DFT results

formula & functional & remark & B-B distance in the transition state (breaking bond) [Å] & net Bader charge on the adsorbate in the transition state [e] & zero-point correction to the forward barrier [eV] \\
\hline
the reaction B2* → 2 B* on Ir(211) & rev-vdW-DF2 & the saddle has no imaginary mode on a rigid slab; the barrier may be too low, as DFT didn't follow the whole path & 2.10 & 0.50 & -0.04 \\
B2* dissociation into 2 B* on the Al/Co-terminated CoAl(110) surface & rev-vdW-DF2 & the saddle has no imaginary mode on a rigid slab & 2.04 & -0.90 & -0.06 \\